{"compound": "F6 Pb1 Zr1", "space_group": "Fm-3m", "method": "r2SCAN + spin-orbit coupling", "valence spin splitting [meV]": 0.00, "valence spin splitting coefficient α [eV Å]": 0.00, "conduction spin splitting [meV]": 0.00, "conduction spin splitting coefficient α [eV Å]": 0.00}